DD-PBE0 gives interstitial H in amorphous InGaZnO4 (cooled at 270 K/ps) (168-atom sample no. 5, Fermi level at the conduction band minimum, against ½H2) (remark: a learned potential made the glass; not checked against measurements) a formation energy at the most stable site in charge state +1 of -0.60 eV and a formation energy at the most stable site in charge state -1 (hydride only at charge -1) of -0.20 eV.
DD-PBE0 gives H interstitial in amorphous In-Ga-O (In:Ga = 1:1) (180-atom sample no. 6, Fermi level at the conduction band minimum, against ½H2) (remark: a learned potential made the glass; not checked against measurements) a formation energy at the most stable site in charge state +1 of -0.65 eV and a formation energy at the most stable site in charge state -1 (hydride only at charge -1) of 0.56 eV.
DD-PBE0 predicts that H interstitial in 4:1:1 (In:Ga:Zn) amorphous In-Ga-Zn oxide (174-atom sample no. 4, Fermi level at the conduction band minimum, against ½H2) (remark: a learned potential made the glass; not checked against measurements; includes a lasting rearrangement of the glass) has a formation energy E_f at the most favorable site for OH with two neighboring trapped electrons at charge -1 of -0.09 eV.
HISS predicts that H interstitial in amorphous In-Zn-O (In:Zn = 1:1) (162-atom sample no. 4, Fermi level at the conduction band minimum, against ½H2) (remark: a learned potential made the glass; not checked against measurements) has a formation energy at the most stable site in charge state -1 (hydride only at charge -1) of 0.39 eV.
r2SCAN predicts that interstitial H in amorphous In-Ga-Zn oxide (In:Ga:Zn = 2:1:1) (171-atom sample no. 1, Fermi level at the conduction band minimum, against ½H2) (remark: a learned potential made the glass; not checked against measurements) has a formation energy at the most stable site in charge state +1 of -1.24 eV and a formation energy at the most stable site in charge state -1 (hydride only at charge -1) of 0.95 eV.
DD-PBE0 predicts that missing oxygen atom in amorphous In-Ga oxide with an In-to-Ga atomic ratio of 1:5 (180-atom sample no. 4, Fermi level at the conduction band minimum, against ½O2) (remark: a learned potential made the glass; not checked against measurements; corrected for the glass's own relaxation) has a formation energy at the most stable site in charge state +2 of 3.99 eV.
HISS gives interstitial H in amorphous In-Ga-Zn oxide (In:Ga:Zn = 1:3:2) (168-atom sample no. 5, Fermi level at the conduction band minimum, against ½H2) (remark: a learned potential made the glass; not checked against measurements; includes a lasting rearrangement of the glass) a formation energy E_f at the most favorable site for OH with two neighboring trapped electrons at charge -1 of 0.05 eV.
HISS gives H interstitial in 3:2:1 (In:Ga:Zn) amorphous In-Ga-Zn oxide (174-atom sample no. 3, Fermi level at the conduction band minimum, against ½H2) (remark: a learned potential made the glass; not checked against measurements) a formation energy at the most stable site in charge state +1 of -0.93 eV and a formation energy at the most stable site in charge state -1 (hydride only at charge -1) of 0.52 eV.